HSE06 with spin–orbit coupling gives p-type carriers in monoclinic BiTeO4 (C2, #5) a Seebeck coefficient at 600 K and a carrier concentration of 1e+18 cm⁻³ of 714 μV/K, a Seebeck coefficient at 600 K and a carrier concentration of 1e+19 cm⁻³ of 516 μV/K, a Seebeck coefficient at 600 K and a carrier concentration of 1e+20 cm⁻³ of 318 μV/K and a Seebeck coefficient at 600 K and a carrier concentration of 1e+21 cm⁻³ of 129 μV/K.

DFT-r2SCAN gives tetragonal ZnIn2GeN4 (I-42m, #121) a Zn root mean square displacement (1D RMSD) at 0 K of 0.042 Å, an In root mean square displacement (1D RMSD) at 0 K of 0.033 Å, a Ge root mean square displacement (1D RMSD) at 0 K of 0.034 Å and a N root mean square displacement (1D RMSD) at 0 K of 0.051 Å.

DFT-r2SCAN gives tetragonal CaIrGe3 (I4mm, #107) a ⟨v_F²⟩^(1/2) of 0.65 ×10⁶ m/s, a ħω_ln of 13 meV, a ħω̄_2 of 16 meV, an Eliashberg function moment 2∫ω α²F(ω) dω of 130 meV², a λ-weighted median phonon energy of 14 meV and an energy of the highest-frequency phonon mode of 33 meV.

r²SCAN+rVV10 predicts that Ba4TiP4 (P-43n) has a Ba root mean square displacement (1D RMSD) at 0 K of 0.042 Å, a Ti root mean square displacement (1D RMSD) at 0 K of 0.044 Å and a P root mean square displacement (1D RMSD) at 0 K of 0.057 Å.

DFT-HSE06 gives p-type carriers in monoclinic Dy(OH)2Cl (P21/m, #11) a Seebeck coefficient at room temperature and a carrier concentration of 1e+18 cm⁻³ of 593 μV/K, a Seebeck coefficient at room temperature and a carrier concentration of 1e+19 cm⁻³ of 396 μV/K, a Seebeck coefficient at room temperature and a carrier concentration of 1e+20 cm⁻³ of 209 μV/K and a Seebeck coefficient at room temperature and a carrier concentration of 1e+21 cm⁻³ of 78 μV/K.

r²SCAN with spin–orbit coupling predicts that p-type carriers in xenotime-type holmium orthoarsenate has a (PF/τ)_max (300 K) of 28 ×10¹⁰ W/(m K² s), a (PF/τ)_max (600 K) of 52 ×10¹⁰ W/(m K² s) and a (PF/τ)_max (900 K) of 60 ×10¹⁰ W/(m K² s).

DFT-r2SCAN predicts that orthorhombic CuPdO2 (Pmna, #53) has a Cu a-axis RMS displacement at 298 K of 0.066 Å, an rms displacement of Cu along the b axis at 298 K of 0.085 Å, a r.m.s. amplitude of thermal vibration of Cu along the c-axis at T = 298 K of 0.085 Å, a Pd a-axis RMS displacement at 298 K of 0.060 Å, an rms displacement of Pd along the b axis at 298 K of 0.074 Å and a r.m.s. amplitude of thermal vibration of Pd along the c-axis at T = 298 K of 0.073 Å.

DFT-r2SCAN predicts that orthorhombic CaTi2SnO6 (Amm2, #38) has a spontaneous polarisation of 139 μC/cm², an upper bound on the polarization switching barrier of 87.3 meV atom⁻¹, an upper limit on the depth of the polar energy well of 87.3 meV atom⁻¹, an upper bound on the theoretical polarization switching field of 14.1 MV/cm and an energy difference ΔE (non-polar reference minus polar structure) of 87.3 meV atom⁻¹.

DFT-r2SCAN gives tetragonal CuHg2BS4 (I-4, #82) (for T = 300 K) a phononic part of the thermal conductivity of 0.82 W/(m K), a lattice thermal conductivity without isotope scattering of 0.83 W/(m K), a κ_L at 100 nm grain size of 0.63 W/(m K), a lattice thermal diffusivity of 0.44 mm²/s, a volumetric heat capacity at constant volume of 1.87 MJ/(m³ K) and a heat-capacity-weighted anharmonic phonon linewidth as a percentage of frequency of 5.1.

DFT-r2SCAN gives L12 Fe3Pt (Pm-3m, #221) (remark: has imaginary modes) a most imaginary phonon frequency of -131 cm^-1 and a phonon cutoff frequency of 288 cm^-1.

DFT-r2SCAN predicts that orthorhombic Eu3GaO6 (Cmc21, #36) has an O a-axis RMS displacement at 298 K of 0.087 Å, an rms displacement of O along the b axis at 298 K of 0.082 Å and a r.m.s. amplitude of thermal vibration of O along the c-axis at T = 298 K of 0.079 Å.

r²SCAN+rVV10 gives Y2C electride (R-3m) a vibrational free energy at 50 K of 43 meV atom⁻¹, a vibrational free energy at 100 K of 41 meV atom⁻¹, a vibrational free energy at 200 K of 26 meV atom⁻¹, a vibrational free energy at 298 K of 2 meV atom⁻¹, a vibrational free energy at 600 K of -111 meV atom⁻¹ and a vibrational free energy at 1000 K of -320 meV atom⁻¹.